DFT results

Compound  Symmetry  System  Theory  Remark  Ionization potential [eV]
InGa₃AlP₅ (010)  Cm, #8  3.9-Å-thick slab  HSE06  -  6.15
GaAlN₂  -  slab cut parallel to the (010) plane, with a thickness of about 8 Å  HSE06  -  5.28
Rb₂TeBr₄I₂ (101)  I4/m, #87  19.1-Å-thick slab  r²SCAN  -  6.10
PH4I  P4/nmm  sheet, 1 layer  LDA  -  6.34
MoBiO₄ (010)  Pnc2, #30  5.4-Å-thick slab  HSE06  doubtful: this k-mesh is coarse for a metal  5.07
CsPdBr₃ (010)  C2/m, #12  16.1-Å-thick slab  r²SCAN  -  6.41
Cu₂CdGeSSe₃ (010)  Cm, #8  16.0-Å-thick slab  r²SCAN  -  5.41
Hf₂SnSe₆  P-31m, #162  freestanding sheet, 3-layer slab  r2SCAN+D3(BJ)  -  6.11
Cs₂AuCuSe₂ (010)  C2/m, #12  10.8-Å-thick slab  SG4  -  2.07
Sb₂SSeTe  -  freestanding sheet  TASK  -  5.06
MgSnPAs  Cc  (010) surface, 12.7 Å film  r²SCAN  -  5.58
InAl2NP2  I-4m2  (100) surface, 9.4 Å film  HISS  -  5.44